We ran r²SCAN on Si-terminated fluorite CoSi2(111) with one adsorbed Si atom per cell (termination whose next layer down is (Co) at a depth of 0.77 Å, periodic surface cell of 147 Å²) and found that its mean Co-Si bond length between added atoms and substrate is 2.54 Å and its average Si(ads)–Si(substrate) bond distance is 2.45 Å.